Crystal; Symmetry; Theory; Reflectance trough wavelength [nm]; Reflectance R(λ_dip) [%]
Y10Si3Sb3; P-62m; DFT-r2SCAN; 530; 38